First-principles data

compound, symmetry, case, method, result
GaAl4As3Sb2, Cm, -, PBE0@PBE, computed widest gap in the density of states around EF 2.148 eV; computed E_gap (HOMO-LUMO) 2.148 eV
Al2O3, -, "slab cut parallel to the (0001) plane, about 9 Å thick, with Ga for the outermost Al", RPBE, electron affinity (EA) 2.20 eV
Sn4S6TeSe, Pm, -, PBE+D3(BJ), density of states N(E) averaged over approximately EF ± 0.4 eV 0.117 states/eV per atom; enthalpy of mixing ΔH_mix from the Pmc21 end members Sn2S3Se and Sn2S3Te 0.899 meV per atom
ScIn2Ga3Al6P12, P1, -, DFT-LDA, avg. distance from Sc to its 4 NNs 2.488 Å